First-principles data

* ordered Mg0.5Zn0.5O [P4/mmm]: optB88-vdW (remark: doubtful: it includes the strain energy of another functional's geometry) relative energy vs. R-3m ordering -3.388 meV/atom
* RhCo [Fd-3m]: GGA-PBE (remark: doubtful: it includes the strain energy of another functional's geometry) relative energy vs. R-3m ordering -25.27 meV/atom